DFT results

Within DFT (PBEsol), Ag2 Al1 Pd1 Sc4 in R-3m, rhombohedral (remark: without LO-TO splitting) is found to have a top zone-centre optical mode of 282 cm^-1.